Calculated properties

Calculations on the H–Ni pair (neutral atoms, isolated) (energies in the center-of-mass system, collision at zero impact parameter, lowest state found) with scalar-relativistic ωB97M-V (remark: not checked against measurements) yield a minimum interatomic separation R_min in a collision at 1000 eV of 0.1566 angstrom and a minimum interatomic separation R_min in a collision at 3000 eV of 0.0781 angstrom.

Calculations on the Ga–Nb pair (neutral atoms, isolated) (energies in the center-of-mass system, collision at zero impact parameter, lowest state found) with scalar-relativistic ωB97M-V (remark: not checked against measurements) yield a minimum interatomic separation R_min in a collision at 1 eV of 1.977 angstrom, a minimum interatomic separation R_min in a collision at 3 eV of 1.835 angstrom, a minimum interatomic separation R_min in a collision at 10 eV of 1.608 angstrom, a minimum interatomic separation R_min in a collision at 30 eV of 1.360 angstrom, a minimum interatomic separation R_min in a collision at 100 eV of 1.079 angstrom and a minimum interatomic separation R_min in a collision at 300 eV of 0.833 angstrom.

Calculations on the Tc–Hf pair (neutral atoms, isolated) (energies in the center-of-mass system, collision at zero impact parameter, lowest state found) with scalar-relativistic Hartree-Fock (remark: not checked against measurements; lacks spin-orbit coupling, which matters here) yield a minimum interatomic separation R_min in a collision at 3 eV of 1.916 angstrom, a minimum interatomic separation R_min in a collision at 10 eV of 1.622 angstrom, a minimum interatomic separation R_min in a collision at 30 eV of 1.394 angstrom and a minimum interatomic separation R_min in a collision at 100 eV of 1.152 angstrom.

Calculations on the Fe–Pd pair (neutral atoms, isolated) (energies in the center-of-mass system, collision at zero impact parameter, lowest state found) with scalar-relativistic ωB97M-V (remark: not checked against measurements) yield a minimum interatomic separation R_min in a collision at 1 eV of 1.804 angstrom, a minimum interatomic separation R_min in a collision at 3 eV of 1.701 angstrom, a minimum interatomic separation R_min in a collision at 10 eV of 1.519 angstrom, a minimum interatomic separation R_min in a collision at 30 eV of 1.294 angstrom, a minimum interatomic separation R_min in a collision at 100 eV of 1.033 angstrom and a minimum interatomic separation R_min in a collision at 300 eV of 0.811 angstrom.

Calculations on the Pd–Hf pair (neutral atoms, isolated) (energies in the center-of-mass system, collision at zero impact parameter, lowest state found) with scalar-relativistic r²SCAN (remark: not checked against measurements) yield a minimum interatomic separation R_min in a collision at 300 eV of 0.942 angstrom, a minimum interatomic separation R_min in a collision at 1000 eV of 0.717 angstrom and a minimum interatomic separation R_min in a collision at 3000 eV of 0.529 angstrom.

With scalar-relativistic PBE0, we obtain for the Rb–Sr pair (neutral atoms, isolated) (energies in the center-of-mass system, collision at zero impact parameter, lowest state found) (remark: not checked against measurements) a minimum interatomic separation R_min in a collision at 1000 eV of 0.633 angstrom and a minimum interatomic separation R_min in a collision at 3000 eV of 0.4511 angstrom.

Calculations on an isolated pair of neutral Mn and Ge atoms (lowest electronic state found, head-on collision, by centre-of-mass energy) with scalar-relativistic MP2 (remark: not checked against measurements) yield a minimum interatomic separation R_min in a collision at 3000 eV of 0.3812 angstrom.

With scalar-relativistic PBE0, we obtain for the Ag–Hf pair (neutral atoms, isolated) (energies in the center-of-mass system, collision at zero impact parameter, lowest state found) (remark: not checked against measurements) a minimum interatomic separation R_min in a collision at 300 eV of 0.952 angstrom, a minimum interatomic separation R_min in a collision at 1000 eV of 0.722 angstrom and a minimum interatomic separation R_min in a collision at 3000 eV of 0.532 angstrom.

Calculations on the Nb–I pair (neutral atoms, isolated) (energies in the center-of-mass system, collision at zero impact parameter, lowest state found) with scalar-relativistic r²SCAN (remark: not checked against measurements) yield a minimum interatomic separation R_min in a collision at 1 eV of 2.039 angstrom, a minimum interatomic separation R_min in a collision at 3 eV of 1.959 angstrom, a minimum interatomic separation R_min in a collision at 10 eV of 1.788 angstrom, a minimum interatomic separation R_min in a collision at 30 eV of 1.554 angstrom, a minimum interatomic separation R_min in a collision at 100 eV of 1.251 angstrom and a minimum interatomic separation R_min in a collision at 300 eV of 0.969 angstrom.

With scalar-relativistic PBE0, we obtain for the Ti–Rb pair (neutral atoms, isolated) (energies in the center-of-mass system, collision at zero impact parameter, lowest state found) (remark: not checked against measurements) a minimum interatomic separation R_min in a collision at 1 eV of 2.258 angstrom, a minimum interatomic separation R_min in a collision at 3 eV of 1.977 angstrom, a minimum interatomic separation R_min in a collision at 10 eV of 1.665 angstrom, a minimum interatomic separation R_min in a collision at 30 eV of 1.378 angstrom, a minimum interatomic separation R_min in a collision at 100 eV of 1.067 angstrom and a minimum interatomic separation R_min in a collision at 300 eV of 0.812 angstrom.

Calculations on the K–Hg pair (neutral atoms, isolated) (energies in the center-of-mass system, collision at zero impact parameter, lowest state found) with scalar-relativistic PBE0 (remark: not checked against measurements) yield a minimum interatomic separation R_min in a collision at 1000 eV of 0.632 angstrom and a minimum interatomic separation R_min in a collision at 3000 eV of 0.4442 angstrom.

Calculations on the Ti–Nb pair (neutral atoms, isolated) (energies in the center-of-mass system, collision at zero impact parameter, lowest state found) with scalar-relativistic PBE0 (remark: not checked against measurements) yield a minimum interatomic separation R_min in a collision at 1 eV of 1.607 angstrom, a minimum interatomic separation R_min in a collision at 3 eV of 1.545 angstrom, a minimum interatomic separation R_min in a collision at 10 eV of 1.416 angstrom, a minimum interatomic separation R_min in a collision at 30 eV of 1.244 angstrom, a minimum interatomic separation R_min in a collision at 100 eV of 1.016 angstrom and a minimum interatomic separation R_min in a collision at 300 eV of 0.802 angstrom.

Calculations on the Fe–Tl pair (neutral atoms, isolated) (energies in the center-of-mass system, collision at zero impact parameter, lowest state found) with scalar-relativistic MP2 (remark: not checked against measurements; lacks spin-orbit coupling, which matters here) yield a minimum interatomic separation R_min in a collision at 1 eV of 2.140 angstrom and a minimum interatomic separation R_min in a collision at 100 eV of 1.141 angstrom.

With scalar-relativistic MP2, we obtain for an isolated pair of neutral Ni and Zr atoms (lowest electronic state found, head-on collision, by centre-of-mass energy) (remark: not checked against measurements; less sure, as one determinant describes the pair poorly) a minimum interatomic separation R_min in a collision at 100 eV of 1.003 angstrom.

Calculations on an isolated pair of neutral Li and Al atoms (lowest electronic state found, head-on collision, by centre-of-mass energy) with scalar-relativistic r²SCAN (remark: not checked against measurements) yield a minimum interatomic separation R_min in a collision at 1 eV of 1.778 angstrom, a minimum interatomic separation R_min in a collision at 3 eV of 1.517 angstrom, a minimum interatomic separation R_min in a collision at 10 eV of 1.138 angstrom, a minimum interatomic separation R_min in a collision at 30 eV of 0.830 angstrom, a minimum interatomic separation R_min in a collision at 100 eV of 0.576 angstrom and a minimum interatomic separation R_min in a collision at 300 eV of 0.3737 angstrom.

With scalar-relativistic MP2, we obtain for the B–Zn pair (neutral atoms, isolated) (energies in the center-of-mass system, collision at zero impact parameter, lowest state found) (remark: not checked against measurements) a minimum interatomic separation R_min in a collision at 1000 eV of 0.3272 angstrom and a minimum interatomic separation R_min in a collision at 3000 eV of 0.2006 angstrom.

With scalar-relativistic ωB97M-V, we obtain for an isolated pair of neutral Zr and Lu atoms (lowest electronic state found, head-on collision, by centre-of-mass energy) (remark: not checked against measurements) a minimum interatomic separation R_min in a collision at 1000 eV of 0.693 angstrom and a minimum interatomic separation R_min in a collision at 3000 eV of 0.513 angstrom.

With scalar-relativistic r²SCAN, we obtain for the Cd–Ba pair (neutral atoms, isolated) (energies in the center-of-mass system, collision at zero impact parameter, lowest state found) (remark: not checked against measurements) a minimum interatomic separation R_min in a collision at 1 eV of 2.630 angstrom, a minimum interatomic separation R_min in a collision at 3 eV of 2.281 angstrom, a minimum interatomic separation R_min in a collision at 10 eV of 1.903 angstrom, a minimum interatomic separation R_min in a collision at 30 eV of 1.578 angstrom, a minimum interatomic separation R_min in a collision at 100 eV of 1.253 angstrom and a minimum interatomic separation R_min in a collision at 300 eV of 0.996 angstrom.

Calculations on the H–Mn pair (neutral atoms, isolated) (energies in the center-of-mass system, collision at zero impact parameter, lowest state found) with scalar-relativistic CCSD(T) (remark: not checked against measurements; less sure, as one determinant describes the pair poorly) yield a minimum interatomic separation R_min in a collision at 1 eV of 1.152 angstrom and a minimum interatomic separation R_min in a collision at 3 eV of 1.036 angstrom.

With scalar-relativistic PBE0, we obtain for the K–V pair (neutral atoms, isolated) (energies in the center-of-mass system, collision at zero impact parameter, lowest state found) (remark: not checked against measurements) a minimum interatomic separation R_min in a collision at 1 eV of 2.150 angstrom, a minimum interatomic separation R_min in a collision at 3 eV of 1.836 angstrom, a minimum interatomic separation R_min in a collision at 10 eV of 1.521 angstrom, a minimum interatomic separation R_min in a collision at 30 eV of 1.243 angstrom, a minimum interatomic separation R_min in a collision at 100 eV of 0.940 angstrom and a minimum interatomic separation R_min in a collision at 300 eV of 0.709 angstrom.

Calculations on the H–Ir pair (neutral atoms, isolated) (energies in the center-of-mass system, collision at zero impact parameter, lowest state found) with scalar-relativistic PBE0 (remark: not checked against measurements) yield a minimum interatomic separation R_min in a collision at 300 eV of 0.3732 angstrom, a minimum interatomic separation R_min in a collision at 1000 eV of 0.2244 angstrom and a minimum interatomic separation R_min in a collision at 3000 eV of 0.1307 angstrom.

Calculations on the Si–Sr pair (neutral atoms, isolated) (energies in the center-of-mass system, collision at zero impact parameter, lowest state found) with scalar-relativistic MP2 (remark: not checked against measurements) yield a minimum interatomic separation R_min in a collision at 1 eV of 2.232 angstrom, a minimum interatomic separation R_min in a collision at 3 eV of 1.966 angstrom, a minimum interatomic separation R_min in a collision at 10 eV of 1.627 angstrom, a minimum interatomic separation R_min in a collision at 30 eV of 1.339 angstrom, a minimum interatomic separation R_min in a collision at 100 eV of 1.037 angstrom and a minimum interatomic separation R_min in a collision at 300 eV of 0.750 angstrom.

With scalar-relativistic CCSD(T), we obtain for an isolated pair of neutral H and Fe atoms (lowest electronic state found, head-on collision, by centre-of-mass energy) (remark: not checked against measurements) a minimum interatomic separation R_min in a collision at 3000 eV of 0.0750 angstrom.

Calculations on an isolated pair of neutral C and Hf atoms (lowest electronic state found, head-on collision, by centre-of-mass energy) with scalar-relativistic CCSD(T) (remark: not checked against measurements; lacks spin-orbit coupling, which matters here) yield a minimum interatomic separation R_min in a collision at 1 eV of 1.394 angstrom, a minimum interatomic separation R_min in a collision at 3 eV of 1.341 angstrom, a minimum interatomic separation R_min in a collision at 10 eV of 1.219 angstrom and a minimum interatomic separation R_min in a collision at 100 eV of 0.833 angstrom.

Calculations on the Mn–Hg pair (neutral atoms, isolated) (energies in the center-of-mass system, collision at zero impact parameter, lowest state found) with scalar-relativistic PBE0 (remark: not checked against measurements) yield a minimum interatomic separation R_min in a collision at 1000 eV of 0.653 angstrom and a minimum interatomic separation R_min in a collision at 3000 eV of 0.4724 angstrom.

Calculations on an isolated pair of neutral In and Hg atoms (lowest electronic state found, head-on collision, by centre-of-mass energy) with scalar-relativistic MP2 (remark: not checked against measurements) yield a minimum interatomic separation R_min in a collision at 1 eV of 2.273 angstrom, a minimum interatomic separation R_min in a collision at 3 eV of 2.078 angstrom, a minimum interatomic separation R_min in a collision at 10 eV of 1.818 angstrom, a minimum interatomic separation R_min in a collision at 30 eV of 1.566 angstrom, a minimum interatomic separation R_min in a collision at 100 eV of 1.283 angstrom and a minimum interatomic separation R_min in a collision at 300 eV of 1.023 angstrom.

With scalar-relativistic MP2, we obtain for the Sc–Hf pair (neutral atoms, isolated) (energies in the center-of-mass system, collision at zero impact parameter, lowest state found) (remark: not checked against measurements; lacks spin-orbit coupling, which matters here; far from CCSD(T), as second order isn't enough) a minimum interatomic separation R_min in a collision at 10 eV of 1.546 angstrom and a minimum interatomic separation R_min in a collision at 30 eV of 1.328 angstrom.

With scalar-relativistic r²SCAN, we obtain for an isolated pair of neutral Se and Pt atoms (lowest electronic state found, head-on collision, by centre-of-mass energy) (remark: not checked against measurements) a minimum interatomic separation R_min in a collision at 300 eV of 0.927 angstrom, a minimum interatomic separation R_min in a collision at 1000 eV of 0.686 angstrom and a minimum interatomic separation R_min in a collision at 3000 eV of 0.507 angstrom.

With scalar-relativistic ωB97M-V, we obtain for an isolated pair of neutral Be and Br atoms (lowest electronic state found, head-on collision, by centre-of-mass energy) (remark: not checked against measurements) a minimum interatomic separation R_min in a collision at 1 eV of 1.451 angstrom, a minimum interatomic separation R_min in a collision at 3 eV of 1.382 angstrom, a minimum interatomic separation R_min in a collision at 10 eV of 1.232 angstrom, a minimum interatomic separation R_min in a collision at 30 eV of 1.023 angstrom, a minimum interatomic separation R_min in a collision at 100 eV of 0.740 angstrom and a minimum interatomic separation R_min in a collision at 300 eV of 0.520 angstrom.

Calculations on the Mg–Os pair (neutral atoms, isolated) (energies in the center-of-mass system, collision at zero impact parameter, lowest state found) with scalar-relativistic LDA (remark: not checked against measurements; lacks spin-orbit coupling, which matters here) yield a minimum interatomic separation R_min in a collision at 1 eV of 1.884 angstrom, a minimum interatomic separation R_min in a collision at 3 eV of 1.740 angstrom, a minimum interatomic separation R_min in a collision at 10 eV of 1.527 angstrom, a minimum interatomic separation R_min in a collision at 30 eV of 1.273 angstrom and a minimum interatomic separation R_min in a collision at 100 eV of 1.008 angstrom.

With scalar-relativistic LDA, we obtain for the Li–Na pair (neutral atoms, isolated) (energies in the center-of-mass system, collision at zero impact parameter, lowest state found) (remark: not checked against measurements) a minimum interatomic separation R_min in a collision at 1 eV of 1.676 angstrom, a minimum interatomic separation R_min in a collision at 3 eV of 1.366 angstrom, a minimum interatomic separation R_min in a collision at 10 eV of 1.029 angstrom, a minimum interatomic separation R_min in a collision at 30 eV of 0.787 angstrom, a minimum interatomic separation R_min in a collision at 100 eV of 0.548 angstrom and a minimum interatomic separation R_min in a collision at 300 eV of 0.3309 angstrom.

Calculations on the O–Ti pair (neutral atoms, isolated) (energies in the center-of-mass system, collision at zero impact parameter, lowest state found) with scalar-relativistic PBE0 (remark: not checked against measurements) yield a minimum interatomic separation R_min in a collision at 1 eV of 1.193 angstrom, a minimum interatomic separation R_min in a collision at 3 eV of 1.158 angstrom, a minimum interatomic separation R_min in a collision at 10 eV of 1.067 angstrom, a minimum interatomic separation R_min in a collision at 30 eV of 0.921 angstrom, a minimum interatomic separation R_min in a collision at 100 eV of 0.731 angstrom and a minimum interatomic separation R_min in a collision at 300 eV of 0.556 angstrom.